- α-quartz silicon dioxide (P3221), (Hf_Si + Na_i) complex, net spin moment: 0 μB for charge +1, 1 μB for charge 0: r²SCAN (remark: one charge is never the lowest (negative U); from an extrapolated curve; such values missed their lab check) structural relaxation energy of the q = 0 state from the atomic positions of the q = +1 state 1.37 eV, S (q = 0, from the q = +1 geometry) 45
- GaN (gallium(III) nitride), (P_N + F_i) complex, total magnetic moment 0 μB for q = +3 and 1 μB for q = +2, metastable configuration at q = +2: DD-r2SCAN (remark: it has rearranged away from the named sites; one charge is never the lowest (negative U); such values missed their lab check) structural relaxation energy of the q = +3 state from the atomic positions of the q = +2 state 1.19 eV, S (q = +3, from the q = +2 geometry) 48, ħΩ (charge +3, +3/+2 configuration coordinate) 23 meV, ħΩ (charge +2, +3/+2 configuration coordinate) 25 meV, free-to-bound emission linewidth at 0 K (hole capture in charge state +2) 0.45 eV